DFT results

1. monoclinic MnS6F2 [C2/m], isolated sheet, number of layers: 1: PBEsol+SOC (remark: not the ground state) net spin moment 0.56 μB per atom
2. Fe3Sn, (10-10) film, about 9 Å thick, with Pb for the outermost Sn: r²SCAN net spin moment 1.90 μB per atom
3. monoclinic TiTaO4 [P2/c], (010) face, 5.6 Å thick: r2SCAN+D3(BJ)-ATM net spin moment 0.17 μB per atom
4. Na2UO3 [C2/m]: vdW-DF2 net spin moment 0.33 μB per atom
5. orthorhombic CaMn2NP [Cmcm], (100) face, 7.1 Å thick: BEEF-vdW net spin moment 0.86 μB per atom
6. triclinic HMnCl3 [P-1], isolated sheet, number of layers: 1: HSE06 (remark: not the ground state) net spin moment 1.00 μB per atom
7. CoAg [P-3m1], (10-10) surface, 7.0 Å film: HSE06 net spin moment 0.98 μB per atom
8. Ca2Co3O8 [C2/m]: HSE06 net spin moment 0.23 μB per atom
9. AlB2-type GdB2: PBEsol net spin moment 2.40 μB per atom
10. Hf2CrN3 [Immm]: HSE06 net spin moment 0.48 μB per atom
11. monoclinic FeNb2S6 [C2/m], isolated sheet, number of layers: 1: r2SCAN+rVV10 net spin moment 0.28 μB per atom
12. trigonal Nb3CrAl2C2 [P3m1], (11-20) face, 7.6 Å thick: LDA net spin moment 0.09 μB per atom
13. ScVO3 [R-3], (0001) surface, 9.3 Å film: r²SCAN net spin moment 0.40 μB per atom
14. Ru4Co, (0001) thin film, ≈11-Å-thick layer, film plane {111} in the underlying cubic frame, outermost Ru exchanged for Ir: MS-B86bl net spin moment 0.38 μB per atom
15. monoclinic Cs4RuO4 [C2/m], (010) face, 6.6 Å thick: LDA net spin moment 0.22 μB per atom
16. tetragonal MnRuSe2 [P-4m2], isolated sheet, N = 2 layers: HSE06+D3(BJ) (remark: doubtful) net spin moment 0.37 μB per atom
17. orthorhombic Sr2GdO4 [Pbam], (100) face, 12.2 Å thick: HSE06 net spin moment 0.86 μB per atom
18. tetragonal PtNi8 [I4/mmm], (100) face, 3.7 Å thick: PBEsol+SOC (remark: doubtful) net spin moment 0.68 μB per atom
19. rhombohedral LiOsF6 [R-3]: mBEEF net spin moment 0.38 μB per atom
20. hexagonal GdPdAl [P-62m], (10-10) face, 6.2 Å thick: optPBE-vdW net spin moment 2.34 μB per atom
21. monoclinic Mg2RuIrZn2 [Pm]: SOGGA net spin moment 0.08 μB per atom
22. YNi2Sb2, (100) film, about 9 Å thick (on the ordered crystal's own axes), with Fe for the outermost Ni: PBEsol net spin moment 0.24 μB per atom
23. tetragonal RhCo2Ni2Al5 [P4/mmm], (101) face, 5.6 Å thick: PBEsol+SOC net spin moment 0.15 μB per atom
24. orthorhombic WRhPt3Ni [Cmcm], (110) face, 8.1 Å thick: PBEsol net spin moment 0.09 μB per atom